formula	symmetry	system	theory	remark	surface energy per unit area [J/m2]
monoclinic N$_{6}$Ta$_{3}$Y	No. 11	(10$\bar{2}$) face	r2SCAN	-	1.18
cubic Ag$_{3}$Te$_{4}$V	No. 215	(311) face	r2SCAN	may be polar	0.34